formula, space group, functional, average electron effective mass [m₀]
AlAsO4, Cmmm, r2SCAN+rVV10, 0.33
In3Al2N2P3, No. 44, DFT (r2SCAN), 0.15
Be2CuGaS4, No. 121, DFT-PBEsol, 0.50
PbB2O3F2, No. 157, DFT-PBEsol, 0.96